{"compound": "Sc2NiPt2Zn", "space_group": "Ibam", "method": "r²SCAN", "unscreened Drude plasma energy [eV]": 3.19, "lowest bare plasma energy over all polarisations [eV]": 2.13, "lowest-energy plasmon [eV]": 11.57, "plasmonic figure of merit −ε′/ε″ at 633 nm": 0.11, "percentage of solar radiation absorbed by an opaque slab [%]": 39, "daylight transmission at 10 nm thickness [%]": 19}
{"compound": "HfPt₉Zn₂", "space_group": "P4/mmm, No. 123", "method": "r²SCAN", "unscreened Drude plasma energy [eV]": 4.62, "lowest bare plasma energy over all polarisations [eV]": 3.65, "percentage of solar radiation absorbed by an opaque slab [%]": 38, "daylight transmission at 10 nm thickness [%]": 12, "width of the photon-energy range with hyperbolic dispersion [eV]": 0.00, "average interband ε₂ between 800 and 2500 nm": 35}
{"compound": "Au2GaAl6", "space_group": "Immm", "method": "r²SCAN", "unscreened Drude plasma energy [eV]": 5.02, "lowest bare plasma energy over all polarisations [eV]": 4.85, "lowest-energy plasmon [eV]": 16.09, "percentage of solar radiation absorbed by an opaque slab [%]": 44, "daylight transmission at 10 nm thickness [%]": 24, "width of the photon-energy range with hyperbolic dispersion [eV]": 0.00}
{"compound": "ScCu₂Zn₄", "space_group": "I4/mmm, No. 139", "method": "r²SCAN", "unscreened Drude plasma energy [eV]": 5.28, "lowest bare plasma energy over all polarisations [eV]": 5.02, "lowest-energy plasmon [eV]": 13.35, "plasmonic figure of merit −ε′/ε″ at 633 nm": 0.19, "percentage of solar radiation absorbed by an opaque slab [%]": 38, "daylight transmission at 10 nm thickness [%]": 26}
{"compound": "LiMg₂Ag", "space_group": "Fm3̄m, No. 225", "method": "r²SCAN", "unscreened Drude plasma energy [eV]": 7.68, "lowest-energy plasmon [eV]": 2.21, "photon-energy span of the clear window above the plasmon [eV]": 0.00, "plasmonic figure of merit −ε′/ε″ at 633 nm": 4.1, "percentage of solar radiation absorbed by an opaque slab [%]": 21, "daylight transmission at 10 nm thickness [%]": 63}
{"compound": "Sc₃CuSi₂", "space_group": "Pnma, No. 62", "method": "r²SCAN", "unscreened Drude plasma energy [eV]": 1.85, "lowest bare plasma energy over all polarisations [eV]": 1.73, "lowest-energy plasmon [eV]": 15.29, "plasmonic figure of merit −ε′/ε″ at 633 nm": 0.01, "percentage of solar radiation absorbed by an opaque slab [%]": 48, "daylight transmission at 10 nm thickness [%]": 28}
{"compound": "Mn₃CP", "space_group": "Cmcm, No. 63", "method": "r²SCAN", "unscreened Drude plasma energy [eV]": 1.91, "lowest bare plasma energy over all polarisations [eV]": 1.66, "lowest-energy plasmon [eV]": 21.37, "percentage of solar radiation absorbed by an opaque slab [%]": 45, "daylight transmission at 10 nm thickness [%]": 23, "width of the photon-energy range with hyperbolic dispersion [eV]": 0.00}
{"compound": "Y₄Sc", "space_group": "I4/mmm, No. 139", "method": "r²SCAN", "unscreened Drude plasma energy [eV]": 2.75, "lowest bare plasma energy over all polarisations [eV]": 1.28, "lowest-energy plasmon [eV]": 12.46, "plasmonic figure of merit −ε′/ε″ at 633 nm": 0.07, "percentage of solar radiation absorbed by an opaque slab [%]": 47, "daylight transmission at 10 nm thickness [%]": 32}
{"compound": "Cu₂Ga₂Al", "space_group": "Pmmn, No. 59", "method": "r²SCAN", "unscreened Drude plasma energy [eV]": 6.40, "lowest bare plasma energy over all polarisations [eV]": 5.27, "lowest-energy plasmon [eV]": 14.88, "plasmonic figure of merit −ε′/ε″ at 633 nm": 0.23, "percentage of solar radiation absorbed by an opaque slab [%]": 30, "daylight transmission at 10 nm thickness [%]": 11}
{"compound": "Sr2Ir3AgSb4", "space_group": "P-4m2", "method": "r²SCAN", "unscreened Drude plasma energy [eV]": 3.96, "lowest bare plasma energy over all polarisations [eV]": 2.50, "lowest-energy plasmon [eV]": 14.71, "plasmonic figure of merit −ε′/ε″ at 633 nm": 0.39, "percentage of solar radiation absorbed by an opaque slab [%]": 44, "daylight transmission at 10 nm thickness [%]": 47}
{"compound": "La₄Ir₂Ge", "space_group": "I4̄2d, No. 122", "method": "r²SCAN", "unscreened Drude plasma energy [eV]": 1.51, "lowest bare plasma energy over all polarisations [eV]": 1.32, "lowest-energy plasmon [eV]": 11.00, "percentage of solar radiation absorbed by an opaque slab [%]": 46, "daylight transmission at 10 nm thickness [%]": 19, "width of the photon-energy range with hyperbolic dispersion [eV]": 0.00}
{"compound": "Ca₃Hf₂ZrAs₆", "space_group": "C2/m, No. 12", "method": "r²SCAN", "unscreened Drude plasma energy [eV]": 2.08, "lowest bare plasma energy over all polarisations [eV]": 1.76, "lowest-energy plasmon [eV]": 16.75, "percentage of solar radiation absorbed by an opaque slab [%]": 58, "daylight transmission at 10 nm thickness [%]": 40, "width of the photon-energy range with hyperbolic dispersion [eV]": 0.00}
{"compound": "Pd₈PtSb₂", "space_group": "Immm, No. 71", "method": "r²SCAN", "unscreened Drude plasma energy [eV]": 4.19, "lowest bare plasma energy over all polarisations [eV]": 3.76, "plasmonic figure of merit −ε′/ε″ at 633 nm": 0.37, "percentage of solar radiation absorbed by an opaque slab [%]": 34, "daylight transmission at 10 nm thickness [%]": 24, "width of the photon-energy range with hyperbolic dispersion [eV]": 0.00}
{"compound": "Hf₄ZnC₂P", "space_group": "P6̄m2, No. 187", "method": "r²SCAN", "unscreened Drude plasma energy [eV]": 3.93, "lowest bare plasma energy over all polarisations [eV]": 1.40, "lowest-energy plasmon [eV]": 1.82, "photon-energy span of the clear window above the plasmon [eV]": 0.00, "percentage of solar radiation absorbed by an opaque slab [%]": 49, "daylight transmission at 10 nm thickness [%]": 40}
{"compound": "Ag6Au5Zn", "space_group": "C2/m", "method": "r²SCAN", "unscreened Drude plasma energy [eV]": 7.91, "lowest bare plasma energy over all polarisations [eV]": 7.32, "plasmonic figure of merit −ε′/ε″ at 633 nm": 6.3, "percentage of solar radiation absorbed by an opaque slab [%]": 15, "daylight transmission at 10 nm thickness [%]": 59, "width of the photon-energy range with hyperbolic dispersion [eV]": 0.00}
{"compound": "V₅Ru₃", "space_group": "Cmmm, No. 65", "method": "r²SCAN", "unscreened Drude plasma energy [eV]": 4.43, "lowest bare plasma energy over all polarisations [eV]": 4.08, "lowest-energy plasmon [eV]": 10.79, "percentage of solar radiation absorbed by an opaque slab [%]": 35, "daylight transmission at 10 nm thickness [%]": 11, "width of the photon-energy range with hyperbolic dispersion [eV]": 0.00}